Computed values

At the HSE06 level, CoLiNaS2 (P3m1) shows a magnetic moment of 0.00 μB per atom.

According to r2SCAN, Mo3AlSe3 (P63/m) has a magnetic moment of 0.00 μB per atom.